crystal; space group; case; theory; remark; result
orthorhombic Zr4InN2; No. 63; interstitial Cl (Cl_i); r2SCAN; -; "lattice volume expansion due to a single chlorine interstitial 30.0 Å3; change in the cell's net magnetic moment due to a single chlorine interstitial 0.00 μ_B"
orthorhombic Ba2Sc2O5; No. 55; interstitial Cl (Cl_i); r2SCAN; with one O atom pushed out of its site; lattice volume expansion due to a single chlorine interstitial 25.8 Å3
orthorhombic SrGd2O4; No. 62; interstitial Cl (Cl_i); r2SCAN; with one O atom pushed out of its site; lattice volume expansion due to a single chlorine interstitial 23.5 Å3
orthorhombic Ba2LaO3; No. 71; interstitial Cl (Cl_i); r2SCAN; with one O atom pushed out of its site; lattice volume expansion due to a single chlorine interstitial 32.8 Å3
NiSi64; R-3m; interstitial Cl; r2SCAN; -; "lattice volume expansion due to a single chlorine interstitial 20.4 Å3; change in the cell's net magnetic moment due to a single chlorine interstitial 0.00 μ_B"
NiPdSi2; P21/m; interstitial Cl; r2SCAN; with one Si atom pushed out of its site; lattice volume expansion due to a single chlorine interstitial 26.5 Å3
monoclinic Sc5TaN6; No. 12; interstitial Cl (Cl_i); r2SCAN; with one N atom pushed out of its site; lattice volume expansion due to a single chlorine interstitial 23.2 Å3
anti-NiAs-type NbN; -; interstitial Cl (Cl_i); r2SCAN; with one N atom pushed out of its site; lattice volume expansion due to a single chlorine interstitial 22.4 Å3